According to DFT-PBEsol, a Li-on-Ni substitution (Li(Ni)) (next to 4 Mn and 8 Ni) in MnFeNi6 [P4/mmm] (8.33% Li doping, -2% biaxial strain in the (001) plane) has a density of states within about 0.4 eV of the Fermi level of 0.798 states/eV per atom, a spin polarisation near the Fermi level of -18.42 %, a net spin moment of the cell of 18.2 μB and a largest spin moment on one atom of 3.272 μB.